Calculations on Hf5ZrS2Se10 [P1] with B3LYP (remark: doubtful: it includes the strain energy of another functional's geometry) yield an energy of mixing from Zr3SSe5 and Hf3SSe5 in the P31m structure of 0.207 meV/atom.
Calculations on monoclinic Hf3 S2 Se10 Zr3 [Cm, no. 8] with HSE06+D3 yield an energy of mixing from Zr3SSe5 and Hf3SSe5 in the P31m structure of 0.954 meV/atom.
Calculations on HfZr5S2Se10 [P1] with rev-vdW-DF2 yield an energy of mixing from Zr3SSe5 and Hf3SSe5 in the P31m structure of 0.237 meV/atom.